Simulation summary

[r²SCAN+D3(BJ)] WMoS4 (Pc), sheet, 1 layer: ionization potential = 6.0 eV